Computed values

- cubic perovskite BaMoO3 [Pm-3m], -2% biaxial strain in the (110) plane: PBEsol (remark: doubtful: the k-mesh, or the interpolation on it, may be too coarse) density of states within about 0.2 eV of the Fermi energy 0.362 states/eV per atom
- Hf3Zn [Pmm2]: revTPSS density of states within about 0.2 eV of the Fermi energy 0.858 states/eV per atom, Fermi velocity averaged over the Fermi surface 2.181 10⁵ m/s